According to PBE0-D3(BJ)//ωB97X-D3(BJ), the reactant complex of the gas-phase addition MoO2I2 + H2O → MoO(OH)2I2 (singlet) (remark: not checked against measurements) has a relative enthalpy ΔH at 298 K (isolated reactants taken as zero) of -27.9 kJ/mol.
According to PW6B95-D3(BJ)//ωB97X-D3(BJ), the reactant complex (RC) for the ligand-exchange reaction ZrCl4 + Al(CH3)3 → Zr(CH3)Cl3 + Al(CH3)2Cl in the gas phase (2S+1 = 1) (remark: not checked against measurements) has a relative enthalpy ΔH at 298 K (isolated reactants taken as zero) of -79.5 kJ/mol.
According to PW6B95-D3(BJ)//ωB97X-D3(BJ), a gas-phase ligand-exchange intermediate (reactants HfF4 + SiH2Cl2, products HfHF3 + SiHCl2F) (spin multiplicity 1, containing both the breaking and the forming bonds) (remark: not checked against measurements) has a relative enthalpy ΔH at 298 K (isolated reactants taken as zero) of 57.2 kJ/mol.
According to PW6B95-D3(BJ)//ωB97X-D3(BJ), the reactant complex of the gas-phase protolysis Al(CH3CH(CH3)O)(CH3)2 + HCOOH → Al(HCOO)(CH3)2 + CH3CH(CH3)OH (2S+1 = 1) (remark: not checked against measurements) has a relative enthalpy ΔH at 298 K (isolated reactants taken as zero) of -39.8 kJ/mol.
According to PBE0-D3(BJ)//ωB97X-D3(BJ), the product complex for SiCl3(CH2CH2CH3) + Si(OCH3)(OSiH3)3 → SiCl2(OCH3)(CH2CH2CH3) + SiCl(OSiH3)3 in the gas phase (singlet; second reactant: a molecular model of a methoxy group; surface modeled: silica) (remark: not checked against measurements) has a relative enthalpy ΔH at 298 K (isolated reactants taken as zero) of -33.8 kJ/mol.
At the PW6B95-D3(BJ)//ωB97X-D3(BJ) level, the reactant complex (RC) for the ligand-exchange reaction MoBr4 + Al(CH3)2Cl → MoBr3Cl + Al(CH3)2Br in the gas phase (spin multiplicity 3) (remark: not checked against measurements) shows a relative enthalpy ΔH at 298 K (isolated reactants taken as zero) of -37.5 kJ/mol.
According to ωB97M-V//ωB97X-D3(BJ), the Ir(C2H5)F5···Al(C2H5)2F product complex formed by gas-phase ligand exchange between IrF6 and Al(C2H5)3 (spin quartet) (remark: not checked against measurements; strong spin-orbit coupling is left out) has a relative enthalpy ΔH at 298 K (isolated reactants taken as zero) of -584.1 kJ/mol.
According to r2SCAN-D4//ωB97X-D3(BJ), the reactant-side complex along the gas-phase abstraction path from RhCl3 + SiH3 to RhCl2 + SiH3Cl (2S+1 = 2) (remark: not checked against measurements; a ground state's spin is unsure) has a relative enthalpy ΔH at 298 K (isolated reactants taken as zero) of -278.2 kJ/mol.
According to PBE0-D3(BJ)//ωB97X-D3(BJ), the reactant complex of the gas-phase abstraction Pt(MeCp)(CH3)3 + CH3 → Pt(cyclo[C(CH2)CHCHCHCH])(CH3)3 + CH4 (doublet) (remark: not checked against measurements) has a relative enthalpy ΔH at 298 K (isolated reactants taken as zero) of -4.4 kJ/mol.
According to r2SCAN-D4//ωB97X-D3(BJ), the reactant complex (RC) for the ligand-exchange reaction SiH2Cl2 + AlI3 → SiHCl2I + AlHI2 in the gas phase (2S+1 = 1) (remark: not checked against measurements) has a relative enthalpy ΔH at 298 K (isolated reactants taken as zero) of -28.3 kJ/mol.
At the r2SCAN-D4//ωB97X-D3(BJ) level, the reactant complex of the gas-phase ligand exchange Al(CH3)2Cl + SiH2Cl2 → AlH(CH3)Cl + SiHCl2CH3 (singlet) (remark: not checked against measurements) shows a relative enthalpy ΔH at 298 K (isolated reactants taken as zero) of -30.5 kJ/mol.
According to ωB97M-V//ωB97X-D3(BJ), the reactant complex of the gas-phase ligand exchange Cu(acac)2 + SiH3N(CH3)2 → Cu(N(CH3)2)(acac) + SiH3OC(CH3)(CHC(CH3)(O)) (doublet; acac: acetylacetonate) (remark: not checked against measurements) has a relative enthalpy ΔH at 298 K (isolated reactants taken as zero) of -49.4 kJ/mol.